Computed values

* non-crystalline In–Ga–Zn oxide with [In]:[Ga]:[Zn] = 1:3:6, Ga atom (bonded to 4 O; 3.20 Å from the defect) at interstitial H (charge -1; as a hydroxyl; nearest metals Ga at 2.4 Å, Zn at 2.5 Å, Zn at 2.6 Å, Zn at 2.7 Å and Ga at 2.9 Å): LAK on r2SCAN geometries (remark: such values missed their lab check; a learned potential made the glass; metals trap two of the electrons, and in HSE06 such forms are almost never as stable as charge +1; includes a lasting rearrangement of the glass) ⁷¹Ga C_Q -14.8 MHz
* an isolated pair of neutral Na and Kr atoms, lowest electronic state found, spin-unrestricted: scalar-relativistic r2SCAN number of unpaired electrons (n_α − n_β) at r = 3 Å 1, number of unpaired electrons (n_α − n_β) at r = 3.25 Å 1, number of unpaired electrons (n_α − n_β) at r = 3.5 Å 1